Calculated properties

Ga4N3P (space group P3m1), Sn substituting for P, 1 in 4 by DFT (r2SCAN) (remark: doubtful: it includes the strain energy of another functional's geometry) → substitution energy 2.63 eV